Calculated properties

At the r2SCAN level, Ta11Nb4B20 (Immm) shows a shortest B–B bond length of 1.79 Å, a first-neighbor distance r(Ta–B) of 2.36 Å and a first-neighbor distance r(Nb–B) of 2.45 Å. According to r²SCAN+rVV10, Ca6Ag2NS (P2_1/c) has a first-neighbor distance r(Ca–N) of 2.41 Å, a first-neighbor distance r(Ca–S) of 2.74 Å and a first-neighbor distance r(Ca–Ag) of 3.11 Å. At the r2SCAN level, LaY6Al2 (C2/m) shows a first-neighbor distance r(Y–Al) of 3.09 Å and a first-neighbor distance r(La–Al) of 3.31 Å. At the r²SCAN+U level, Ag2MnO2(PO4) (C2/m) shows a first-neighbor distance r(P–O) of 1.54 Å, a first-neighbor distance r(Mn–O) of 1.81 Å and a first-neighbor distance r(Ag–O) of 2.18 Å. At the r²SCAN+rVV10 level, Cs3Pb2NpS6 (C2/m) shows a first-neighbor distance r(Np–S) of 2.64 Å, a first-neighbor distance r(Pb–S) of 2.96 Å and a first-neighbor distance r(Cs–S) of 3.41 Å. According to r2SCAN, Ag6AuBi (P4/mmm) has a shortest Ag–Ag bond length of 2.88 Å, a first-neighbor distance r(Ag–Au) of 2.88 Å and a first-neighbor distance r(Ag–Bi) of 3.01 Å. At the r2SCAN level, La2PdZn2 (C2/m) shows a shortest Zn–Zn bond length of 2.50 Å, a first-neighbor distance r(Pd–Zn) of 2.63 Å, a first-neighbor distance r(La–Pd) of 2.95 Å and a first-neighbor distance r(La–Zn) of 3.04 Å. At the r2SCAN level, YNi9In2 (P4/mbm) shows a shortest Ni–Ni bond length of 2.36 Å, a first-neighbor distance r(Ni–In) of 2.60 Å and a first-neighbor distance r(Y–Ni) of 3.00 Å. According to r2SCAN, LaMg7 (P-6m2) has a shortest Mg–Mg bond length of 3.20 Å and a first-neighbor distance r(La–Mg) of 3.30 Å. According to r²SCAN+U, Mg14ZnCrO16 (Pmmm) has a first-neighbor distance r(Zn–O) of 2.03 Å, a first-neighbor distance r(Mg–O) of 2.04 Å and a first-neighbor distance r(Cr–O) of 2.09 Å. According to r²SCAN+rVV10, SrCdBi2 (I4/mmm) has a first-neighbor distance r(Cd–Bi) of 3.03 Å, a shortest Bi–Bi bond length of 3.26 Å and a first-neighbor distance r(Sr–Bi) of 3.47 Å. At the r²SCAN+rVV10 level, K2Zn2CrSe4 (C2/m) shows a first-neighbor distance r(Zn–Se) of 2.42 Å, a first-neighbor distance r(Cr–Se) of 2.60 Å and a first-neighbor distance r(K–Se) of 3.30 Å. According to r²SCAN+rVV10, Na3TaSe2S2 (Fmm2) has a first-neighbor distance r(Ta–S) of 2.25 Å, a first-neighbor distance r(Ta–Se) of 2.43 Å and a first-neighbor distance r(Na–S) of 2.87 Å. According to r2SCAN, Ba2CuPuO6 (I4/m) has a first-neighbor distance r(Pu–O) of 1.95 Å, a first-neighbor distance r(Cu–O) of 1.97 Å and a first-neighbor distance r(Ba–O) of 2.88 Å. At the r2SCAN level, Ca6AuIn3 (P21/m) shows a first-neighbor distance r(Ca–Au) of 2.98 Å, a first-neighbor distance r(Ca–In) of 3.15 Å and a shortest In–In bond length of 3.23 Å. At the r²SCAN+rVV10 level, Tl5S2Br (I4/mcm) shows a first-neighbor distance r(Tl–S) of 2.94 Å and a first-neighbor distance r(Tl–Br) of 3.25 Å. At the r2SCAN level, Zr2CuZn2 (C2/m) shows a first-neighbor distance r(Cu–Zn) of 2.42 Å and a first-neighbor distance r(Zr–Zn) of 2.75 Å. According to r2SCAN, ScIn7 (Fm-3m) has a shortest In–In bond length of 3.27 Å and a first-neighbor distance r(Sc–In) of 3.27 Å. According to r2SCAN, WFeRu2 (P4/mmm) has a first-neighbor distance r(Fe–Ru) of 2.65 Å and a first-neighbor distance r(W–Ru) of 2.65 Å. At the r2SCAN level, ScRuB4 (Pbam) shows a shortest B–B bond length of 1.69 Å, a first-neighbor distance r(Ru–B) of 2.20 Å and a first-neighbor distance r(Sc–B) of 2.54 Å. At the r²SCAN+rVV10 level, Ba4CuZn (P4/mmm) shows a first-neighbor distance r(Ba–Cu) of 3.39 Å and a first-neighbor distance r(Ba–Zn) of 3.44 Å. At the r2SCAN level, FrCr3Se3 (P6_3/m) shows a first-neighbor distance r(Cr–Se) of 2.54 Å and a first-neighbor distance r(Fr–Se) of 3.81 Å. According to r²SCAN+U+rVV10, CsGeVCl6 (P312) has a first-neighbor distance r(V–Cl) of 2.40 Å, a first-neighbor distance r(Ge–Cl) of 2.63 Å and a first-neighbor distance r(Cs–Cl) of 3.42 Å. At the r²SCAN+rVV10 level, SrAg2TeSe (P3m1) shows a first-neighbor distance r(Ag–Se) of 2.74 Å, a first-neighbor distance r(Ag–Te) of 2.83 Å and a first-neighbor distance r(Sr–Se) of 3.09 Å.